Computed values

Q: What does r²SCAN+rVV10 with HSE06 band edges give for platinum(111) on a baryte-type barium sulfate (100) substrate?
A: The Schottky barrier Φ_n is 4.31 eV.

Q: What does r²SCAN with HSE06 band edges give for LaSi2 on O-terminated diamond(110) (remark: this method failed its lab check)?
A: The Schottky barrier Φ_n is 3.05 eV and the Schottky barrier Φ_p is 2.25 eV.

Task: estimate the r²SCAN with HSE06 band edges result for a film of Sc3CoC4 on cadmium selenide (10-10) (remark: this method failed its lab check).
Answer: Schottky barrier Φ_n 0.11 eV and Schottky barrier Φ_p 1.30 eV

Task: estimate the r²SCAN+rVV10 with HSE06 band edges result for the titanium ditelluride (0001)/Ga2AsP(100) [zincblende (110)] contact (remark: this method failed a lab check: a barrier's change between two metals on one substrate).
Answer: Schottky barrier Φ_n 1.43 eV and Schottky barrier Φ_p 0.33 eV